First-principles data

HSE06 at r2SCAN's lattice run on zinc-blende carborundum, P_Si, 3C polytype, charge +1, Td symmetry, atom: the defect's P, with 4 C as neighbours finished: highest local vibrational mode (LVM) frequency with only this atom allowed to move = 525 cm⁻¹
r2SCAN meta-GGA run on c-elemental silicon, As_Si–N_Si complex, charge 0, C3v symmetry, atom: the defect's N, with 3 Si as neighbours finished: highest local vibrational mode (LVM) frequency with only this atom allowed to move = 623 cm⁻¹, single-atom vibrational frequency along the axis of intermediate stiffness with all other atoms frozen = 615 cm⁻¹, single-atom vibrational frequency in the softest direction with all other atoms frozen = 340 cm⁻¹
HSE06 at r2SCAN's lattice run on beta-Si3N4 (space group P63/m), Si on N's site next to a vacancy of N, charge +2, C1 symmetry, atom: the defect's Si, with 1 N and 3 Si as neighbours finished: highest local vibrational mode (LVM) frequency with only this atom allowed to move = 550 cm⁻¹
RPBE at r2SCAN's lattice run on alpha-quartz silicon(IV) oxide, Al_Si–F_O complex, charge 0, C1 symmetry, atom: the defect's Al, with 3 O and 1 F as neighbours finished: highest local vibrational mode (LVM) frequency with only this atom allowed to move = 632 cm⁻¹
r2SCAN meta-GGA run on sapphire (aluminum(III) oxide), C_O–V_O complex, charge 0, C1 symmetry, atom: the defect's C, with 4 Al as neighbours finished: highest local vibrational mode (LVM) frequency with only this atom allowed to move = 983 cm⁻¹, single-atom vibrational frequency along the axis of intermediate stiffness with all other atoms frozen = 784 cm⁻¹, single-atom vibrational frequency in the softest direction with all other atoms frozen = 546 cm⁻¹
r2SCAN meta-GGA run on wurtzite zinc monoxide (space group P63mc, #186), Al_Zn–N_O complex, charge 0, Cs symmetry, atom: the defect's Al, with 1 N and 3 O as neighbours finished: highest local vibrational mode (LVM) frequency with only this atom allowed to move = 529 cm⁻¹, single-atom vibrational frequency along the axis of intermediate stiffness with all other atoms frozen = 474 cm⁻¹, single-atom vibrational frequency in the softest direction with all other atoms frozen = 467 cm⁻¹
r2SCAN meta-GGA run on HfZrO4 (space group Pc), vacancy of Zr next to interstitial H, polar orthorhombic phase, Hf and Zr in alternate (001) planes, charge -3, C1 symmetry, atom: the defect's H, with 1 O as neighbours finished: highest local vibrational mode (LVM) frequency with only this atom allowed to move = 3604 cm⁻¹, single-atom vibrational frequency along the axis of intermediate stiffness with all other atoms frozen = 804 cm⁻¹, single-atom vibrational frequency in the softest direction with all other atoms frozen = 441 cm⁻¹
r2SCAN meta-GGA run on monoclinic hafnium(IV) oxide, Si_Hf–Zr_Hf complex, charge 0, C1 symmetry, atom: the defect's Si, with 4 O as neighbours (remark: the structure may be metastable in r2SCAN) finished: highest local vibrational mode (LVM) frequency with only this atom allowed to move = 623 cm⁻¹, single-atom vibrational frequency along the axis of intermediate stiffness with all other atoms frozen = 599 cm⁻¹, single-atom vibrational frequency in the softest direction with all other atoms frozen = 499 cm⁻¹
r2SCAN meta-GGA run on bixbyite diindium trioxide, N_O–H_i complex, charge 0, C1 symmetry, atom: the defect's H, with 1 N as neighbours finished: highest local vibrational mode (LVM) frequency with only this atom allowed to move = 3223 cm⁻¹, single-atom vibrational frequency along the axis of intermediate stiffness with all other atoms frozen = 1005 cm⁻¹, single-atom vibrational frequency in the softest direction with all other atoms frozen = 780 cm⁻¹